Simulation summary

compound; case; method; remark; result
hydrogenated amorphous silicon carbonitride (SiCN:H) with 39% H (modelled as Si36N22C28H54); one CO2 molecule, at one cell's bottleneck, in a ring of 12 Si, 5 C and 7 N atoms, centred 1.79 Å from the nearest atom of the undisturbed glass, closest contact O to H 1.99 Å, at the transition state; r2SCAN+rVV10; "the glass is a bond-switching model; for the intact gas, which may also react with the glass"; "highest harmonic normal-mode frequency of the gas species with the glass network fixed 2410 cm^-1; 2nd highest harmonic frequency of the guest (host atoms fixed) 1350 cm^-1; 3rd highest harmonic vibrational wavenumber of the guest in the rigid glass 620 cm^-1; 4th highest harmonic eigenfrequency of the guest with the glass immobilised 570 cm^-1; 5th highest harmonic eigenfrequency of the guest with the glass immobilised 280 cm^-1; 6th highest harmonic eigenfrequency of the guest with the glass immobilised 240 cm^-1"
H-free a-SiO_xC_y with 9 at.% C (cell composition Si₄₂C₁₀O₆₄); one H2O molecule, most stable site in a single supercell, center 2.67 Å from the nearest unperturbed host atom, shortest guest–host distance d(H–O) = 1.94 Å, static; r2SCAN+rVV10; "the glass is a bond-switching model; for the intact gas, which may also react with the glass"; "7th highest harmonic eigenfrequency of the guest with the glass immobilised 170 cm^-1; 8th highest harmonic eigenfrequency of the guest with the glass immobilised 160 cm^-1; 9th highest harmonic eigenfrequency of the guest with the glass immobilised 120 cm^-1"
Si₄O₅N₂ (amorphous); one N2 molecule, at one cell's bottleneck, in a ring of 7 Si, 3 N and 4 O atoms, centred 2.18 Å from the nearest atom of the undisturbed glass, closest contact N to O 2.36 Å, at the transition state; r2SCAN+rVV10; a learned potential made the glass; "highest harmonic normal-mode frequency of the gas species with the glass network fixed 2450 cm^-1; 2nd highest harmonic frequency of the guest (host atoms fixed) 430 cm^-1; 3rd highest harmonic vibrational wavenumber of the guest in the rigid glass 370 cm^-1; 4th highest harmonic eigenfrequency of the guest with the glass immobilised 230 cm^-1; 5th highest harmonic eigenfrequency of the guest with the glass immobilised 140 cm^-1"
organosilicate glass (SiCOH) with two methyl groups to three Si (modelled as Si27C18O45H54); one NO molecule, at one cell's bottleneck, centred 1.58 Å from the nearest atom of the undisturbed glass, closest contact O to H 2.47 Å, at the transition state; r2SCAN+rVV10; "the glass is a bond-switching model; the search can miss sites where the gas takes an electron or reacts"; "highest harmonic normal-mode frequency of the gas species with the glass network fixed 1980 cm^-1; 2nd highest harmonic frequency of the guest (host atoms fixed) 150 cm^-1; 3rd highest harmonic vibrational wavenumber of the guest in the rigid glass 130 cm^-1; 4th highest harmonic eigenfrequency of the guest with the glass immobilised 100 cm^-1; 5th highest harmonic eigenfrequency of the guest with the glass immobilised 90 cm^-1"